1. PtRh in P4/nmm, #129, neutral V_Pt defect, supercell size: 32 atoms: GGA-PBEsol density of states within about 0.4 eV of the Fermi level 1.483 states/eV per atom